First-principles data

HSE06 hybrid DFT gives interstitial oxygen near the interface between amorphous HfO2 and the underlying amorphous InGa3Zn2O8 (0.0 Å into the amorphous HfO2 from interface 2, bonded to 2 O at charge +2, bonded to 2 Hf + 1 In + 1 Zn at charge -2) (remark: one site in one model; the defect moves or rebonds away from this site; its depth differs with its charge; this method missed its lab check) a (+1/0) charge transition level above the a-InGa3Zn2O8 VBM of 1.03 eV, an E_CBM(a-InGa3Zn2O8) − ε(+1/0) of 1.83 eV, a (+1/0) charge transition level above the a-HfO2 VBM of 0.97 eV and an E_CBM(a-HfO2) − ε(+1/0) of 4.59 eV.
HSE06 on r²SCAN+rVV10 geometries predicts that a Pca2_1 HfO2 (101) slab in vacuum (8 cation layers) (polar axis c, with 2 × (OH⁻ added on the positive face and H⁺ added on the negative face) per 36 Å² cell) (remark: not checked against measurements; includes the effect of the field from its faces' net charge; the bare film is only metastable) has a reaction energy ΔE per +/− charge pair deposited on the surfaces of the adsorbate-free slab, with H2O as reactant (negative if downhill) of -1.868 eV.
r²SCAN ΔSCF gives a pair made of a Be-on-Ga substitution and the H interstitial (Be_Ga–H_i) in CuAu-I ordered In0.5Ga0.5As (In and Ga in alternate (001) planes (the real alloy is mostly random), charge 0, atom: As with 1 Be at 2.22 Å, 1 Ga at 2.46 Å and 2 In at 2.62 Å, 2.2 Å from the defect) (remark: such values missed their lab check; one k-point can split like atoms by about 0.3 eV) an As 3d core-level shift relative to the perfect crystal of -0.13 eV, an As 3d BE shift due to initial-state effects, relative to the perfect lattice of -0.21 eV and a screening contribution to the As 3d binding-energy shift with respect to the pristine crystal of 0.08 eV.
RPBE on rescaled PBEsol geometries predicts that manganese as a solute on the (110) face of W [Im-3m] (unreconstructed, with the step along [1-11], on the vicinal (5 4 -1) surface with terraces 11.6 Å wide, one Mn per 8.2 Å of step, relative to Mn in place of a top-layer W atom in the terrace's middle) (remark: not checked against measurements; a single point with large forces left, so relaxing it would change the energy) has a site energy E_site of an impurity substituting for a host W atom in the step-edge row of -0.26 eV, a site energy for substitution of a top-layer W atom at the foot of the step of 0.46 eV, a relative energy of the step-bound adatom configuration (additional W atom taken at the bulk energy per atom) of -0.31 eV and a site energy as a terrace adatom (extra W atom referenced to the bulk) of 0.28 eV.
r²SCAN+rVV10 predicts that the reaction Si-O + NH3 → Si-NH2 + H-O of one molecule with one Si-O bond in low-density a-SiO2 (at one 1.63 Å bond picked as typical, with the attacked Si bonded to 4 O, and the leaving O to 2 Si at an angle of 136° to the bond, in the product) (remark: the glass is a bond-switching model) has a net Bader charge of the silicon atom under attack of 3.23 e, a Bader charge of the leaving oxygen of -1.50 e, a Bader charge of the nitrogen from the molecule of -1.62 e and a QTAIM charge of the transferred H atom of 0.65 e.
r2SCAN meta-GGA predicts that an O atom (bonded to 4 In at 2.09 to 2.21 Å) in amorphous In-Ga-Zn-O (In:Ga:Zn = 10:1:1) (defect-free, quenched sample 6) (remark: such values missed their lab check; a learned potential made the glass) has a ¹⁷O quadrupolar coupling constant C_Q of 2.08 MHz and an electric field gradient asymmetry parameter of 0.77.
HSE06 hybrid DFT predicts that a pair made of a Ge-on-Al substitution and a Zn-on-Al substitution (Ge_Al–Zn_Al) in AlN (charge -1, spin 1/2, about C1 symmetry, nucleus: Zn with 4 N at 2.01 to 2.06 Å, part of the defect, 3.24 Å from the atom with the most spin) (remark: this charge is never the stable one; the isotropic part lacks core polarization) has an isotropic hyperfine coupling constant of ⁶⁷Zn of 0.22 MHz and an axial hyperfine parameter b(⁶⁷Zn) (where A∥ = a + 2b) of 0.06 MHz.
r2SCAN meta-GGA gives a Ga atom (bonded to 4 O; 3.51 Å from the defect) at interstitial H (charge +1; as a hydroxyl; nearest metals In at 2.5 Å, In at 2.6 Å, In at 2.8 Å, In at 2.9 Å and Ga at 3.1 Å) in amorphous In-Ga-Zn-O (In:Ga:Zn = 2:3:1) (remark: such values missed their lab check; a learned potential made the glass) a ⁷¹Ga quadrupole coupling constant (C_Q) of 11.7 MHz and an electric field gradient asymmetry parameter of 0.53.
r²SCAN+rVV10 gives the reaction Nb-O + HBr → Nb-Br + H-O of one molecule with one Nb-O bond in amorphous Nb2O5 (at one 2.15 Å bond picked for a low product, with the attacked Nb bonded to 6 O, and the leaving O to 3 Nb at angles of 100° and 103° to the bond, in the product) (remark: a learned potential made the glass; other bonds change too; the molecule splits at another bond first; the attacked bond doesn't fully break) a net Bader charge of the niobium atom under attack of 2.69 e, a Bader charge of the leaving oxygen of -1.28 e, a Bader charge of the bromine from the molecule of -0.47 e and a QTAIM charge of the transferred H atom of 0.66 e.
LC-ωPBE-D3(BJ)/SMD//B3LYP-D4 gives the aqueous cleavage of the Si-N bond of Si(CH3)(NH2)2-NHSiH3 (a cluster model of SiCN) by HF with HCl (3 further explicit waters, etchant at 1 mol/L, its parts already together, associative path) (remark: this method missed its lab check; the change with temperature is unreliable; probably overstates the barrier, as another protonated group would leave first; ωB97M-V's Si-N barriers are far below those from measured etch rates) a common logarithm of the transition-state theory (TST) rate per bond per second with 1 molar pre-associated etchant at 80 °C of 4.5.
HSE06 on r²SCAN geometries predicts that a Zn atom (bonded to 4 O; to 3 O without the defect; 3.40 Å from the defect) at interstitial H (charge -1; as H on metal; nearest metals Zn at 1.7 Å, Zn at 1.7 Å, Zn at 1.7 Å, Zn at 3.3 Å and Zn at 3.4 Å) in non-crystalline In-Zn oxide of metal composition In:Zn = 1:5 (remark: such values missed their lab check; a learned potential made the glass; usually not the lowest form at this charge; the sign means little, as η is near 1) has a zinc-67 quadrupolar coupling C_Q of -13.0 MHz.
r2SCAN meta-GGA predicts that a pair made of a C-on-Al substitution and an Y-on-Al substitution (C_Al–Y_Al) in α-Al2O3 [R-3c] (charge +1) (remark: such values missed their lab check) has an initial-state O 1s ΔBE referenced to the defect-free host (1 atom, distance to defect center 2.9 Å, algebraic minimum over 2 nonequivalent sites at that distance) of -0.07 eV, an initial-state ΔE_B(O 1s) w.r.t. perfect crystal (one atom at r = 2.9 Å from defect center, higher-valued of 2 site types at this r) of 0.25 eV, an O 1s initial-state CLS (binding-energy scale, perfect-crystal reference) of one atom at a distance of 3.1 Å from the defect centre of 0.52 eV, an O 1s initial-state CLS (binding-energy scale, perfect-crystal reference) of one atom at a distance of 3.2 Å from the defect centre of -1.04 eV, an O 1s initial-state CLS (binding-energy scale, perfect-crystal reference) of one atom at a distance of 3.5 Å from the defect centre of 0.01 eV and an O 1s initial-state CLS (binding-energy scale, perfect-crystal reference) of one atom at a distance of 3.6 Å from the defect centre of 0.55 eV.
r²SCAN+rVV10 predicts that the reaction O-H* + Zr(MeCp)2Me(OMe) → O-Zr(MeCp)2(OMe)* + CH4 (first ligand exchange) on hydroxylated monoclinic ZrO2(-111), with 4.5 bridging OH per nm² (1.33 nm² cell) (remark: this method missed its lab check on barriers) has an E_act (adsorbed reactants → TS) of 0.61 eV, a transition-state energy relative to the separated reactants of -1.20 eV, an E(TS) − E(adsorbed products) of 1.90 eV and an overall energy barrier including desorption (largest rise from any state to a subsequent one) of 0.61 eV.
HSE06 on r²SCAN geometries predicts that an In atom (bonded to 4 O; 3.00 Å from the defect) at an O vacancy holding two H (charge +2; as one H on metal and a hydroxyl; the missing O was bonded to 2 In and 2 Zn; nearest metals Zn at 1.9 Å, In at 2.1 Å, Zn at 2.6 Å, In at 3.0 Å and In at 3.6 Å) in amorphous In-Zn oxide (In:Zn = 1:1) (remark: such values missed their lab check, which had only other elements; a learned potential made the glass) has an indium-115 quadrupolar coupling C_Q of -346 MHz.
RPBE ΔSCF on r²SCAN+rVV10 geometries predicts that an S atom (bonded to H and C, and to 2 Cu of the surface) of intact adsorbed EtSH on bare Cu(100) (coverage 0.99 per nm²) (remark: its lab check passed, but had no case like this) has a S 2p3/2 core-level binding energy relative to E_F (calibrated against one experimental peak) of 163.98 eV.
harmonic transition-state theory on r²SCAN+rVV10//rev-vdW-DF2 gives Rh(CH2CHCH2)3(ads) → Rh(CH2CHCH2)2(CH2CHCH)(ads) + H(ads) on the Rh(111) surface (remark: the same calculation in rev-vdW-DF2 missed its lab check on barriers; the barrier may be far too high, as the path may not begin at the reactant's lowest pose; it probably has a faster way to split; the slab's lower magnetic state isn't used) a decadic logarithm of the forward rate coefficient in s⁻¹ at 200 °C of 1.1, a decadic logarithm of the forward rate coefficient in s⁻¹ at 300 °C of 3.3 and a decadic logarithm of the forward rate coefficient in s⁻¹ at 400 °C of 4.8.